Crystal, System, Functional, Onset energy of strong light absorption (abs. coeff. 10/μm) [eV], Optical reflectivity at a wavelength of 589 nm [%], n(589 nm), k at 589 nm, n(193 nm), k at 193 nm
rhombohedral double perovskite TaBiBa2O6, under 2 GPa, HSE06, 4.266, 13.81, 2.183, 0.000, 2.690, 1.007